Calculated properties

r2SCAN+rVV10 predicts that the Pd-Bi compound Pd₂Bi₃ (space group R-3c, no. 167) has a plasma energy of 4.44 eV, an rms Fermi velocity ⟨v_F²⟩^(1/2) of 6.23 ×10⁵ m/s, a ρλ of 16.5 ×10⁻¹⁶ Ω m², a minimum plasma frequency of 4.34 eV, a maximum plasma frequency of 4.63 eV and a resistivity–mean free path product along the best axis of 15.7 ×10⁻¹⁶ Ω m².

r2SCAN gives V6W5Cr (space group Immm) a plasma energy of 5.30 eV, an rms Fermi velocity ⟨v_F²⟩^(1/2) of 4.49 ×10⁵ m/s, a ρλ of 8.75 ×10⁻¹⁶ Ω m², a minimum plasma frequency of 4.10 eV, a maximum plasma frequency of 6.31 eV and a resistivity–mean free path product along the best axis of 6.48 ×10⁻¹⁶ Ω m².

r2SCAN predicts that La3NiCu3 (space group Imm2) has a plasma energy of 3.31 eV, an rms Fermi velocity ⟨v_F²⟩^(1/2) of 3.48 ×10⁵ m/s, a ρλ of 16.7 ×10⁻¹⁶ Ω m², a minimum plasma frequency of 2.83 eV, a maximum plasma frequency of 3.66 eV and a resistivity–mean free path product along the best axis of 14.4 ×10⁻¹⁶ Ω m².

r2SCAN predicts that Sr₂ScNi₃As₄ (strontium scandium nickel arsenide) (space group P-4m2, no. 115) has a plasma energy of 2.67 eV, an rms Fermi velocity ⟨v_F²⟩^(1/2) of 3.73 ×10⁵ m/s, a ρλ of 29.9 ×10⁻¹⁶ Ω m², a minimum plasma frequency of 0.99 eV, a maximum plasma frequency of 3.20 eV and a resistivity–mean free path product along the best axis of 21.5 ×10⁻¹⁶ Ω m².

r2SCAN predicts that the Ta-Mo compound Ta₃Mo (space group P4/nmm, no. 129) has a plasma energy of 6.85 eV, an rms Fermi velocity ⟨v_F²⟩^(1/2) of 5.39 ×10⁵ m/s, a ρλ of 6.30 ×10⁻¹⁶ Ω m², a minimum plasma frequency of 5.27 eV, a maximum plasma frequency of 7.51 eV and a resistivity–mean free path product along the best axis of 5.18 ×10⁻¹⁶ Ω m².

r2SCAN gives the Y-Au-Zn compound Y₂AuZn₇ (space group P-4m2, no. 115) a plasma energy of 5.95 eV, an rms Fermi velocity ⟨v_F²⟩^(1/2) of 6.90 ×10⁵ m/s, a ρλ of 10.1 ×10⁻¹⁶ Ω m², a minimum plasma frequency of 5.23 eV, a maximum plasma frequency of 6.28 eV and a resistivity–mean free path product along the best axis of 8.82 ×10⁻¹⁶ Ω m².

r2SCAN predicts that YRh₂Si₂ (yttrium rhodium silicide) (space group P4/nmm, no. 129) has a plasma energy of 4.35 eV, an rms Fermi velocity ⟨v_F²⟩^(1/2) of 4.70 ×10⁵ m/s, a ρλ of 13.2 ×10⁻¹⁶ Ω m², a minimum plasma frequency of 2.95 eV, a maximum plasma frequency of 4.90 eV and a resistivity–mean free path product along the best axis of 10.8 ×10⁻¹⁶ Ω m².

r2SCAN predicts that the Y-Ir-Zn compound YIrZn₁₁ (space group C2/m, no. 12) has a plasma energy of 4.28 eV, an rms Fermi velocity ⟨v_F²⟩^(1/2) of 5.72 ×10⁵ m/s, a ρλ of 16.8 ×10⁻¹⁶ Ω m², a minimum plasma frequency of 3.65 eV, a maximum plasma frequency of 4.88 eV and a resistivity–mean free path product along the best axis of 14.0 ×10⁻¹⁶ Ω m².